Calculated properties

Task: estimate the GAM result for Ge₂Y (#141).
Answer: heat of formation -0.23 eV atom⁻¹

Task: estimate the GGA-PBEsol result for Hf₇Rh₆ (#166).
Answer: heat of formation -0.72 eV atom⁻¹

Q: What does GGA-PBEsol give for Be₄Se₅TeZn₂ (#156)?
A: The heat of formation is -0.64 eV atom⁻¹.

Task: estimate the mBEEF result for Ba₂Rh₂Zn (#15) (remark: doubtful: it includes the strain energy of another functional's geometry).
Answer: heat of formation -0.30 eV atom⁻¹

Task: estimate the PET-OMat-S (machine-learned potential) result for NiSi₂Ta₂ (#127).
Answer: heat of formation -0.45 eV atom⁻¹

Q: What does GGA-PBEsol give for CGa₃Nb₅ (#193)?
A: The heat of formation is -0.51 eV atom⁻¹.

Q: What does optB88-vdW give for BaPdGa6 (P4/mmm) (remark: doubtful: it includes the strain energy of another functional's geometry)?
A: The heat of formation is -0.47 eV atom⁻¹.

Task: estimate the rev-vdW-DF2 result for Ca4Se3 (R-3m).
Answer: heat of formation -1.76 eV atom⁻¹